crystal	space group	case	method	remark	magnetic moment [μB/atom]
hexagonal Fe3GaSi2	No. 191	(0001) biaxial strain, ε = -0.8%	HSE06 hybrid DFT	-	0.00
tetragonal TiCo2Al2	No. 139	under an applied pressure of 4 GPa	r2SCAN-L	-	0.54
CoNi7	Fm-3m	-	GGA-PBEsol	-	0.72
monoclinic Pb2CrSbO6	No. 12	-	optPBE-vdW	-	0.30
tetragonal Co4Al3Ge	No. 123	(001) biaxial strain, ε = -3%	BEEF-vdW	-	0.15
Ti3VW2Rh3Ga3	Imm2	-	HSE06 hybrid DFT	not the ground state	0.56
orthorhombic Ni2CoIn3	No. 65	in the unit cell of Ni2AuIn3	optB88-vdW	-	0.09
orthorhombic MgMn2O3	No. 71	in the unit cell of MgCu2O3	vdW-DF-cx	-	1.52